* Dy2O3 [Ia-3], interstitial Ta: r2SCAN Bader charge of the Ta atom in charge state -1 0.58 e
* GaAl7N8 [Cm], Ta on Ga's site, an ordered alloy: r2SCAN Bader charge of the Ta atom in charge state +2 2.55 e, Bader charge of the Ta atom in charge state +1 2.20 e, Bader charge of the Ta atom in charge state 0 1.81 e, Bader charge of the Ta atom in charge state -1 1.36 e
* B4C [Cm], interstitial Ta: r2SCAN Bader charge of the Ta atom in charge state +3 1.81 e, Bader charge of the Ta atom in charge state +1 1.78 e, Bader charge of the Ta atom in charge state 0 1.77 e, Bader charge of the Ta atom in charge state -1 1.51 e, Bader charge of the Ta atom in charge state -3 1.53 e
* zincblende Ge₀.₅Si₀.₅, silicon-site tantalum (TaSi): r2SCAN Bader charge of the Ta atom in charge state 0 1.09 e, Bader charge of the Ta atom in charge state -1 0.97 e